Crystal & System & Theory & Remark & Result \\
\hline
interstitial H near the interface of amorphous HfO2 on amorphous SiO2 & 0.8 Å into the amorphous HfO2 from interface 1, bonded to 1 O at charge +1, bonded to 2 Hf at charge -1 & r2SCAN & one site in one model; the same calculation in HSE06 missed its lab check & transition level above valence band of amorphous HfO2 (+1/-1) 2.81 eV \\
defect complex of an oxygen vacancy and an added hydrogen atom near the a-HfO2/a-Al2O3 heterointerface & 1.9 Å into the amorphous HfO2 from interface 1 & HSE06 & one site in one model; a metastable level; the passivant doesn't stay bonded at the defect; a nearby site is lower; a lower state of another sort isn't counted; includes a wider rearrangement of the stack; its depth differs with its charge; this method missed its lab check & transition level above valence band of amorphous HfO2 (+3/+2) 4.87 eV; transition level above valence band of amorphous HfO2 (+2/+1) 0.85 eV \\